{"compound": "TiO₂(100) [P4₂/mnm]/trigonal SiO₂(10-11) heterojunction, fit 2", "method": "r2SCAN+rVV10 with HSE06 band edges", "conduction band discontinuity ΔEc (positive if higher in the film) [eV]": -3.55}
{"compound": "face-centered cubic Al(111) on rhombohedral Y₆WO₁₂(10-11)", "method": "r2SCAN+rVV10 with HSE06 band edges", "remark": "this method failed a lab check: a barrier's change between two metals on one substrate", "barrier height ΦBn [eV]": 0.272, "barrier height ΦBp [eV]": 4.15}
{"compound": "2D heterostructure BiOCl/BiOI", "method": "r2SCAN+rVV10 with HSE06 band edges", "remark": "this method failed a lab check: barrier for holes", "valence band discontinuity ΔEv (positive if higher in the bottom layer) [eV]": 1.37}
{"compound": "rhombohedral NiCl₂(0001)/rhombohedral CuInO₂(01-12)", "method": "r2SCAN+rVV10", "ideal work of separation [J/m²]": 0.374, "shortest nearest-neighbor distance across the interface [Å]": 3.15, "interfacial dipole [eV]": 0.317}
{"compound": "Ho₅Ni₂Sb", "space_group": "I4/mcm, no. 140", "method": "DFT (r2SCAN)", "work of adhesion Wad on Ru(0001) (r2SCAN) [J/m²]": 2.92}
{"compound": "Pnnm CuSe2(010) on Fd-3m LaNi2(110)", "method": "r2SCAN+rVV10", "ideal work of separation [J/m²]": 3.10, "shortest nearest-neighbor distance across the interface [Å]": 2.43, "contact potential [eV]": 2.57}
{"compound": "cubic GaAs(100)/hexagonal MoSe₂(0001) heterojunction, fit 2", "method": "r2SCAN+rVV10 with HSE06 band edges", "valence band discontinuity ΔEv (positive if higher in the film) [eV]": 0.818, "conduction band discontinuity ΔEc (positive if higher in the film) [eV]": 0.722}
{"compound": "fcc Co(100)/cubic SrPd₂(100)", "method": "r2SCAN+rVV10", "ideal work of separation [J/m²]": 2.68, "shortest nearest-neighbor distance across the interface [Å]": 2.49, "contact potential [eV]": 0.627}